Computed values

Calculations on Ge5Si in P31m with GGA-PBEsol yield a stiffness matrix element C33 of 167.3 GPa, a stiffness matrix element C44 of 40.13 GPa, a Hill-averaged Poisson ratio of 0.222 and a Vickers hardness (empirical model) of 7.448 GPa.